Simulation summary

Crystal; System; Method; Remark; Adsorption energy before reaction (negative if bound) [eV]; E_rxn (separated products vs. separated reactants) [eV]; Overall reaction energy at the best site found, separated reactants to separated products [eV]; Reaction energy excluding product desorption (separated reactants to adsorbed products) [eV]; Desorption energy E_des (gaseous product) [eV]
α-cristobalite SiO2(101) surface with a single-silanol density of 4.9 nm⁻²; "reaction O-WF5* + BEt3 → O-WEtF4* + BEt2F (ligand swap with a co-reactant; following O-H* + WF6 → O-WF5* + HF; the grafted W is bonded to one O of the surface), slab model with a 1.63 nm² lateral cell"; HSE06-D3(BJ)//r²SCAN+rVV10; not checked against measurements; -0.59; 0.01; -0.10; -0.37; 0.38